{"compound": "Ir3La2MgSb4", "space_group": "No. 115", "method": "DFT (r2SCAN)", "absorption of a small sphere in water (400 to 700 nm) [μm²/μm³]": 15, "absorption of a small sphere in water (700 to 1350 nm) [μm²/μm³]": 8.5}
{"compound": "Ca3HfRh4", "space_group": "No. 123", "method": "DFT (r2SCAN)", "absorption of a small sphere in water (400 to 700 nm) [μm²/μm³]": 30, "absorption of a small sphere in water (700 to 1350 nm) [μm²/μm³]": 5.7}
{"compound": "SrAgCl4", "space_group": "Pmmn", "method": "r2SCAN+rVV10", "absorption of a small sphere in water (400 to 700 nm) [μm²/μm³]": 12, "absorption of a small sphere in water (700 to 1350 nm) [μm²/μm³]": 17}
{"compound": "Ag4Ge2La3Sn2", "space_group": "No. 71", "method": "DFT (r2SCAN)", "absorption of a small sphere in water (400 to 700 nm) [μm²/μm³]": 13, "absorption of a small sphere in water (700 to 1350 nm) [μm²/μm³]": 4.7}
{"compound": "NbS4Sc", "space_group": "No. 12", "method": "r2SCAN+rVV10", "absorption of a small sphere in water (400 to 700 nm) [μm²/μm³]": 16, "absorption of a small sphere in water (700 to 1350 nm) [μm²/μm³]": 2.8}
{"compound": "La3Ni2Rh7", "space_group": "R-3m", "method": "DFT (r2SCAN)", "absorption of a small sphere in water (400 to 700 nm) [μm²/μm³]": 13, "absorption of a small sphere in water (700 to 1350 nm) [μm²/μm³]": 3.2}
{"compound": "La2Mg2Ru", "space_group": "No. 139", "method": "DFT (r2SCAN)", "absorption of a small sphere in water (400 to 700 nm) [μm²/μm³]": 17, "absorption of a small sphere in water (700 to 1350 nm) [μm²/μm³]": 4.3}
{"compound": "Al10LaPd2", "space_group": "No. 69", "method": "DFT (r2SCAN)", "absorption of a small sphere in water (400 to 700 nm) [μm²/μm³]": 10, "absorption of a small sphere in water (700 to 1350 nm) [μm²/μm³]": 2.7}
{"compound": "Fe4P12Sm", "space_group": "No. 204", "method": "DFT (r2SCAN)", "absorption of a small sphere in water (400 to 700 nm) [μm²/μm³]": 5.2, "absorption of a small sphere in water (700 to 1350 nm) [μm²/μm³]": 0.86}
{"compound": "HfNbGa2", "space_group": "Amm2", "method": "DFT (r2SCAN)", "absorption of a small sphere in water (400 to 700 nm) [μm²/μm³]": 14, "absorption of a small sphere in water (700 to 1350 nm) [μm²/μm³]": 5.6}
{"compound": "CaNiAs2", "space_group": "I4/mmm", "method": "DFT (r2SCAN)", "absorption of a small sphere in water (400 to 700 nm) [μm²/μm³]": 25, "absorption of a small sphere in water (700 to 1350 nm) [μm²/μm³]": 4.0}
{"compound": "Cu4Rh3Zr2", "space_group": "No. 12", "method": "DFT (r2SCAN)", "absorption of a small sphere in water (400 to 700 nm) [μm²/μm³]": 9.6, "absorption of a small sphere in water (700 to 1350 nm) [μm²/μm³]": 4.8}
{"compound": "Ca4ZrPd5", "space_group": "P4/mmm", "method": "DFT (r2SCAN)", "absorption of a small sphere in water (400 to 700 nm) [μm²/μm³]": 35, "absorption of a small sphere in water (700 to 1350 nm) [μm²/μm³]": 4.4}
{"compound": "NiCu2", "space_group": "Pnma", "method": "DFT (r2SCAN)", "absorption of a small sphere in water (400 to 700 nm) [μm²/μm³]": 18, "absorption of a small sphere in water (700 to 1350 nm) [μm²/μm³]": 4.2}
{"compound": "Hf2PtAl2", "space_group": "P4/mbm", "method": "DFT (r2SCAN)", "absorption of a small sphere in water (400 to 700 nm) [μm²/μm³]": 12, "absorption of a small sphere in water (700 to 1350 nm) [μm²/μm³]": 4.0}
{"compound": "Ho6Mn23", "space_group": "No. 225", "method": "DFT (r2SCAN)", "absorption of a small sphere in water (400 to 700 nm) [μm²/μm³]": 18, "absorption of a small sphere in water (700 to 1350 nm) [μm²/μm³]": 4.5}
{"compound": "beta-As3V4", "method": "DFT (r2SCAN)", "absorption of a small sphere in water (400 to 700 nm) [μm²/μm³]": 14, "absorption of a small sphere in water (700 to 1350 nm) [μm²/μm³]": 4.9}
{"compound": "Ca6Pd2Si", "space_group": "P-62m", "method": "DFT (r2SCAN)", "absorption of a small sphere in water (400 to 700 nm) [μm²/μm³]": 27, "absorption of a small sphere in water (700 to 1350 nm) [μm²/μm³]": 8.9}
{"compound": "Al6GaZn", "space_group": "No. 123", "method": "DFT (r2SCAN)", "absorption of a small sphere in water (400 to 700 nm) [μm²/μm³]": 2.8, "absorption of a small sphere in water (700 to 1350 nm) [μm²/μm³]": 1.1}
{"compound": "Br3GeLa6Si2", "space_group": "No. 12", "method": "r2SCAN+rVV10", "absorption of a small sphere in water (400 to 700 nm) [μm²/μm³]": 14, "absorption of a small sphere in water (700 to 1350 nm) [μm²/μm³]": 13}
{"compound": "AgGe4La2Rh3", "space_group": "No. 115", "method": "DFT (r2SCAN)", "absorption of a small sphere in water (400 to 700 nm) [μm²/μm³]": 23, "absorption of a small sphere in water (700 to 1350 nm) [μm²/μm³]": 6.5}
{"compound": "Cu2GaLaSi", "space_group": "No. 107", "method": "DFT (r2SCAN)", "absorption of a small sphere in water (400 to 700 nm) [μm²/μm³]": 18, "absorption of a small sphere in water (700 to 1350 nm) [μm²/μm³]": 7.5}
{"compound": "Ca2Ir3O8", "space_group": "R-3m", "method": "DFT (r2SCAN)", "absorption of a small sphere in water (400 to 700 nm) [μm²/μm³]": 1.7, "absorption of a small sphere in water (700 to 1350 nm) [μm²/μm³]": 19}
{"compound": "Mg14ScY", "space_group": "No. 123", "method": "DFT (r2SCAN)", "absorption of a small sphere in water (400 to 700 nm) [μm²/μm³]": 13, "absorption of a small sphere in water (700 to 1350 nm) [μm²/μm³]": 2.8}